First-principles data

| Formula | Method | Shortest bond from adsorbate C to surface Mo [Å] |
|---|---|---|
| C_ad on Mo(321) | rev-vdW-DF2 | 2.08 |